Calculated properties

Task: estimate the GGA-PBE result for ordered YSc1.5In1.5N4 (space group Pmm2).
Answer: cell parameter a 3.314 angstrom, lattice parameter b 4.732 angstrom, c 13.18 angstrom, ρ 6.182 g/cm³, nearest-neighbor distance averaged over all atoms 2.305 angstrom and mean separation ⟨d⟩ between indium and its 6 closest neighbors 2.364 angstrom

Task: estimate the optB88-vdW result for Al5Ni2 (space group P6_3/mmc).
Answer: average DOS within approximately ±0.4 eV of the Fermi level 0.343 states/eV per atom